Calculations on KMgCl3 (space group Pnma) with HSE06 yield a calculated lowest direct bandgap of 6.13 eV and a calculated band gap in the presence of spin-orbit coupling of 6.12 eV.
With r2SCAN, we obtain for Cu2CdSiTe2S2 (space group Fmm2) a calculated lowest direct bandgap of 0.69 eV and a calculated band gap in the presence of spin-orbit coupling of 0.63 eV.
With r²SCAN+rVV10, we obtain for I3LiPb (space group P21/m) a calculated lowest direct bandgap of 3.02 eV and a calculated band gap in the presence of spin-orbit coupling of 2.17 eV.
With HSE06, we obtain for AmBa2S6 (space group P42/nmc) a calculated lowest direct bandgap of 0.85 eV.
Calculations on CaHfO3 (space group I4/mcm) with HSE06 yield a calculated lowest direct bandgap of 5.82 eV, a calculated band gap in the presence of spin-orbit coupling of 5.69 eV and a calculated min. direct gap (incl. SOC) of 5.69 eV.
Calculations on FPS2 (space group Pnna) with HSE06 yield a calculated lowest direct bandgap of 3.06 eV and a calculated band gap in the presence of spin-orbit coupling of 2.85 eV.
Calculations on Ga2Se5 (space group C2/m) with GW (G₀W₀@r²SCAN) yield a calculated lowest direct bandgap of 2.37 eV, a quasiparticle renormalization factor Z at the VBM of 0.75, a quasiparticle weight at the conduction band minimum of 0.77, a calculated band gap in the presence of spin-orbit coupling of 1.97 eV and a calculated min. direct gap (incl. SOC) of 2.34 eV.
With HSE06, we obtain for BaNaP (space group P-62m) a calculated lowest direct bandgap of 1.55 eV and a calculated band gap in the presence of spin-orbit coupling of 1.55 eV.
With HSE06, we obtain for Br2ClMnNa (space group Cmcm) a calculated lowest direct bandgap of 4.48 eV.
With HSE06, we obtain for BiInSr2Te5 (space group Cmc21) a calculated lowest direct bandgap of 1.47 eV, a calculated band gap in the presence of spin-orbit coupling of 1.11 eV and a calculated min. direct gap (incl. SOC) of 1.14 eV.
Calculations on BaF6Sn2 (space group C2/c) with HSE06 yield a calculated lowest direct bandgap of 5.05 eV, a calculated band gap in the presence of spin-orbit coupling of 4.89 eV and a calculated min. direct gap (incl. SOC) of 5.03 eV.
With r2SCAN, we obtain for Li6MgH8 (space group Fm-3m) a calculated lowest direct bandgap of 4.33 eV.